DFT results

Stillinger-Weber (force field) predicts that Cd5SSeTe3 in R3m has a bulk modulus of 48 GPa.

r2SCAN meta-GGA gives ordered Sr0.5Ca0.5Te in R-3m a bulk modulus of 37 GPa.

DFT (PBEsol) gives SrPdTe in I41md a bulk modulus of 63 GPa.

DFT (PBEsol) gives RbLi5Bi2 in P3m1 a bulk modulus of 17 GPa.

rVV10 gives Ge2 Pd1 S4 Se1 Te1 in P1 a bulk modulus of 38 GPa.

PET-MAD-S 1.6 (machine-learned potential) predicts that Nb2 Pd3 Pt3 in C222 has a bulk modulus of 199 GPa.

DFT (PBEsol) gives Au2 Ni1 Sn2 in P-6m2 a bulk modulus of 116 GPa.

MACE-MPA-0 (machine-learned potential) gives O3 Sc1 V1 in R3c a bulk modulus of 180 GPa.

PET-OMat-S (machine-learned potential) gives ordered Mg0.5Cd1.5Pd in P6/mmm a bulk modulus of 71 GPa.

DFT (PBEsol) predicts that Ba3Mg2Cu2P4 in P-3m1 has a bulk modulus of 60 GPa.

PET-OMat-S (machine-learned potential) predicts that As6 Ga4 In3 Sb1 in Cm has a bulk modulus of 50 GPa.

PET-MAD-S 1.6 (machine-learned potential) gives Mg1 N4 W1 Zn2 in I-42m a bulk modulus of 143 GPa.

PET-OMat-S (machine-learned potential) gives ordered Cu2CdSi0.5Ge0.5S4 in Pm a bulk modulus of 70 GPa.

SevenNet-0 (machine-learned potential) predicts that As2 Ba1 Hf1 in R-3m has a bulk modulus of 58 GPa.

DFT (PBEsol) gives Mn1 Mo1 Ta8 in P-1 a bulk modulus of 220 GPa.

MACE-MPA-0 (machine-learned potential) predicts that Au5 Mo1 in Cmmm (remark: not the ground state) has a bulk modulus of 145 GPa.

PET-OMAD-S (machine-learned potential) gives Cs1 Li1 S1 in P63/mmc a bulk modulus of 24 GPa.

HSE06 hybrid DFT predicts that HfTaCoNi in Amm2 has a bulk modulus of 202 GPa.

r2SCAN meta-GGA gives V9Ti2Re in Cmmm a bulk modulus of 188 GPa.

PET-MAD-S 1.6 (machine-learned potential) predicts that As1 Cu1 Mg1 in P63mc has a bulk modulus of 62 GPa.

r2SCAN meta-GGA predicts that ordered MgSn0.5Ge0.5P2 in I-4 has a bulk modulus of 68 GPa.

r2SCAN meta-GGA predicts that CsCl-type ScRu has a bulk modulus of 152 GPa.

r2SCAN meta-GGA gives Ag2 Ni1 O2 Se2 Sr2 in I4/mmm (remark: doubtful) a bulk modulus of 75 GPa.

PET-OMat-S (machine-learned potential) predicts that ordered Zn0.5Cd0.5SnSb2 in I-4 has a bulk modulus of 36 GPa.

PET-MAD-S 1.6 (machine-learned potential) gives Bi1 F4 In1 in C2/c a bulk modulus of 16 GPa.

DFT (PBEsol) predicts that Ga1 Li2 O4 Sc1 in I-4 has a bulk modulus of 82 GPa.

DFT (PBEsol) gives Ga1 Na3 O8 P2 in C2/m a bulk modulus of 86 GPa.

optPBE-vdW gives Li1 O6 Sc2 Ta1 in R3 a bulk modulus of 111 GPa.

DFT (PBEsol) predicts that Al2 Ga1 N1 P2 in Imm2 has a bulk modulus of 105 GPa.

DFT (PBEsol) predicts that ordered Ta0.5Nb0.5Ru2Pt in I4/mmm has a bulk modulus of 305 GPa.

DFT (PBEsol) gives Hf1 O4 Zn2 in C2/m a bulk modulus of 107 GPa.

BEEF-vdW predicts that Al4 Pt4 Ta1 V3 in P-43m has a bulk modulus of 155 GPa.